Calculated properties

compound; space group; case; method; n-type Fermi surface complexity factor N_v*K* (10²¹ cm⁻³, 600 K); n-type PF_best/PF_worst at 600 K and the optimal doping for the best axis; Fermi surface complexity factor at a hole concentration of 10²¹ cm⁻³ and 600 K; p-type power factor anisotropy at 600 K (best-axis peak over worst-axis value at the same doping)
Rb2Ni3S4; Fmmm; temperature: 600, doping: 21; DFT-r2SCAN; 2.4; 1.6; 0.4; 37.3